Calculated properties

According to RPBE ΔSCF on r2SCAN+rVV10 geometries, a surface Cu atom (bonded to H and 9 Cu; 0.1 Å above the adsorbate-free surface's top heavy atom; one of 3 alike) beside the adsorbed product of the step aniline → NHPh* + H* (aniline dissociates at a bond to H) on adsorbate-free Cu (111) facet (coverage 1.14 per nm²) (remark: its lab check passed, but had no case like this; the product may have lower forms) has a Cu 2p3/2 BE (vs. E<sub>F</sub>, one-point calibration to experiment) of 932.73 eV and an E<sub>B</sub>(Cu 2p3/2) − E<sub>B</sub>(substrate Cu 2p3/2) of -0.08 eV.